When the electron-induced heterolytic cleavage SiH(OH) → Si(OH)⁺ + H⁻ in the gas phase is calculated with r2SCAN-D4//ωB97X-D3(BJ) (remark: not checked against measurements), the thermochemical threshold at 0 K is 9.14 eV.